Compound	Space group	Functional	Remark	Magnetic moment per atom [Bohr magnetons per atom]
Mg₃CuO₄	No. 142	r2SCAN+U+rVV10	the magnetic order is undecided	0.00
Au₄TiZr₂	No. 139	r2SCAN	-	0.10
AlCu₃	No. 59	r2SCAN	-	0.00
GeSiTe₃	No. 147	r2SCAN+rVV10	-	0.00